Simulation summary

In2C3N6 [C2/m]; GGA-PBEsol; cell volume per atom: 12 Å^3/atom
Ti2Cu3Ga [P4/mmm]; GGA-PBEsol; cell volume per atom: 14 Å^3/atom
InCl2I [C2/m, no. 12]; r2SCAN+D3(BJ); cell volume per atom: 36 Å^3/atom
D022 Al3Nb; WC; cell volume per atom: 16 Å^3/atom
ScSI [R-3m, no. 166]; PET-OMAD-S+D3(BJ) (machine-learned potential); cell volume per atom: 25 Å^3/atom
Cu3Pt [Pm-3m]; GGA-PBEsol; cell volume per atom: 12 Å^3/atom
TlNiMg4 [I422, no. 97]; r2SCAN+rVV10; cell volume per atom: 20 Å^3/atom
Ga5As3Sb2 [R3m]; r2SCAN+D3(BJ)+SOC; cell volume per atom: 25 Å^3/atom
CdMg3TeS3 [R3m, no. 160], -0.5% [11-20] uniaxial strain; PET-OMat-S (machine-learned potential); cell volume per atom: 26 Å^3/atom
ZnGeO3 [P-1, no. 2]; BEEF-vdW; cell volume per atom: 14 Å^3/atom
Ni4Y3La [Cm, no. 8]; GGA-PBEsol; cell volume per atom: 20 Å^3/atom
AlWS4 [C2/m, no. 12]; SevenNet-0 (machine-learned potential); cell volume per atom: 20 Å^3/atom
NiScAs [F-43m, no. 216], -1.5% isotropic strain within the (001) plane; GGA-PBEsol; cell volume per atom: 16 Å^3/atom
NiSiO3 [R-3, no. 148], -1.5% [0001] uniaxial strain; GGA-PBEsol; cell volume per atom: 9 Å^3/atom
Bi4Au3CuAg4 [I-42m, no. 121]; MACE-MPA-0 (machine-learned potential); cell volume per atom: 23 Å^3/atom
SnSr2O4 [Cmce, no. 64], at a pressure of 5 GPa; GGA-PBEsol; cell volume per atom: 14 Å^3/atom